Calculated properties

Formula	Symmetry	System	Theory	Extinction ratio of the wire grid at 450 nm [dB]	Wire-grid polarizer transmittance at 450 nm [%]
inverse spinel nickel ferrite	Imma	gap: own, wavelength: 450, period: 100, width: 30, height: 150	Meep, on r²SCAN+U	3.9	92